formula & case & functional & remark & result \\
\hline
a free-standing (01-12) film of 8 cation layers cut from α (corundum, R-3c) Al2O3 & indexed on a 4.8 × 4.8 × 13.0 Å cell, with 1 HF taken up on each face per 24 Å² cell & r²SCAN+rVV10 & not checked against measurements & avg. cation Bader charge, cation layer no. 1 from surface, avg. of both faces 2.52 e; avg. cation Bader charge, cation layer no. 2 from surface, avg. of both faces 2.52 e; avg. cation Bader charge, cation layer no. 3 from surface, avg. of both faces 2.52 e; avg. cation Bader charge, cation layer no. 4 from surface, avg. of both faces 2.52 e \\
unsupported (011) nanosheet comprising 8 cationic layers of orthorhombic Pca21-ZrO$_2$ & polar axis along c, 1×2 cell, F⁻ adsorption on the positive face and F-for-O substitution on the negative face, 1 of each per 76 Å² cell & r²SCAN+rVV10 & not checked against measurements; it may have no barrier to the lower form; only metastable & average net cation charge from Bader analysis in cation layer 1, counted from the face with positive bound charge 2.63 e; average net cation charge from Bader analysis in cation layer 2, counted from the face with positive bound charge 2.66 e; average net cation charge from Bader analysis in cation layer 3, counted from the face with positive bound charge 2.68 e; average net cation charge from Bader analysis in cation layer 4, counted from the face with positive bound charge 2.68 e; average net cation charge from Bader analysis in cation layer 5, counted from the face with positive bound charge 2.68 e; average net cation charge from Bader analysis in cation layer 6, counted from the face with positive bound charge 2.67 e \\
T-phase (P42/nmc) HfO$_2$ (001) film with 12 layers of metal ions and vacuum on both sides & indices defined for lattice constants 3.6, 3.6, 5.2 Å, nothing adsorbed & r²SCAN+rVV10 & not checked against measurements & avg. cation Bader charge, cation layer no. 1 from surface, avg. of both faces 2.58 e; avg. cation Bader charge, cation layer no. 2 from surface, avg. of both faces 2.65 e; avg. cation Bader charge, cation layer no. 3 from surface, avg. of both faces 2.66 e; avg. cation Bader charge, cation layer no. 4 from surface, avg. of both faces 2.67 e; avg. cation Bader charge, cation layer no. 5 from surface, avg. of both faces 2.67 e; avg. cation Bader charge, cation layer no. 6 from surface, avg. of both faces 2.67 e \\
m-Hf$_{0.5}$Zr$_{0.5}$O$_2$ (011) slab in vacuum (P21/c, 8 cation layers) & strained +1.5% along both in-plane axes, Hf and Zr on alternating atomic planes, nothing adsorbed & r²SCAN+rVV10 & not checked against measurements & layer-averaged cation Bader charge (cation layer 1, numbered from the side with the higher vacuum level) 2.59 e; layer-averaged cation Bader charge (cation layer 2, numbered from the side with the higher vacuum level) 2.66 e; layer-averaged cation Bader charge (cation layer 3, numbered from the side with the higher vacuum level) 2.67 e; layer-averaged cation Bader charge (cation layer 4, numbered from the side with the higher vacuum level) 2.67 e; layer-averaged cation Bader charge (cation layer 5, numbered from the side with the higher vacuum level) 2.67 e; layer-averaged cation Bader charge (cation layer 6, numbered from the side with the higher vacuum level) 2.67 e \\
a free-standing (110) film of 4 cation layers cut from rutile (P42/mnm) SnO2 & bare & r²SCAN+rVV10 & not checked against measurements & avg. cation Bader charge, cation layer no. 1 from surface, avg. of both faces 2.52 e; avg. cation Bader charge, cation layer no. 2 from surface, avg. of both faces 2.60 e \\
freestanding (110) film of cubic-phase CeO$_2$ (fluorite, space group Fm-3m) with a thickness of 8 cation layers & surface oxygen replaced by chlorine (2 Cl per O), 1 O exchanged per side per 42 Å² & r²SCAN+rVV10 & not checked against measurements & avg. cation Bader charge, cation layer no. 1 from surface, avg. of both faces 2.33 e; avg. cation Bader charge, cation layer no. 2 from surface, avg. of both faces 2.38 e; avg. cation Bader charge, cation layer no. 3 from surface, avg. of both faces 2.39 e; avg. cation Bader charge, cation layer no. 4 from surface, avg. of both faces 2.38 e \\
free-standing rutile (P42/mnm) TiO$_2$(001) slab with 10 cation layers & after in-plane lattice relaxation, areas referred to the as-cut slab, bare surfaces & r²SCAN+rVV10 & not checked against measurements & avg. cation Bader charge, cation layer no. 1 from surface, avg. of both faces 2.22 e; avg. cation Bader charge, cation layer no. 2 from surface, avg. of both faces 2.32 e; avg. cation Bader charge, cation layer no. 3 from surface, avg. of both faces 2.33 e; avg. cation Bader charge, cation layer no. 4 from surface, avg. of both faces 2.34 e; avg. cation Bader charge, cation layer no. 5 from surface, avg. of both faces 2.34 e \\
free-standing (110) film of 12 cation layers cut from zinc blende (F-43m) AlN & indices defined for lattice constants 4.4, 4.4, 4.4 Å, nothing adsorbed & r²SCAN+rVV10 & not checked against measurements & avg. cation Bader charge, cation layer no. 1 from surface, avg. of both faces 2.35 e; avg. cation Bader charge, cation layer no. 2 from surface, avg. of both faces 2.41 e; avg. cation Bader charge, cation layer no. 3 from surface, avg. of both faces 2.40 e; avg. cation Bader charge, cation layer no. 4 from surface, avg. of both faces 2.41 e; avg. cation Bader charge, cation layer no. 5 from surface, avg. of both faces 2.41 e; avg. cation Bader charge, cation layer no. 6 from surface, avg. of both faces 2.41 e \\
(11$\bar{2}$0) slab in vacuum with 10 cation layers cleaved from bulk wurtzite ZnO (space group P6_3mc) & double-sided NH$_3$ adsorption, 1 per side per 29 Å² cell & r²SCAN+rVV10 & not checked against measurements & avg. cation Bader charge, cation layer no. 1 from surface, avg. of both faces 1.22 e; avg. cation Bader charge, cation layer no. 2 from surface, avg. of both faces 1.26 e; avg. cation Bader charge, cation layer no. 3 from surface, avg. of both faces 1.26 e; avg. cation Bader charge, cation layer no. 4 from surface, avg. of both faces 1.27 e; avg. cation Bader charge, cation layer no. 5 from surface, avg. of both faces 1.27 e \\
free-standing (10-10) film of 3 cation layers cut from hexagonal (P-3m1) La2O3 & indices defined for lattice constants 3.9, 3.9, 6.1 Å, nothing adsorbed & r²SCAN+rVV10 & not checked against measurements & avg. cation Bader charge, cation layer no. 1 from surface, avg. of both faces 2.05 e; avg. cation Bader charge, cation layer no. 2 from surface, avg. of both faces 2.08 e \\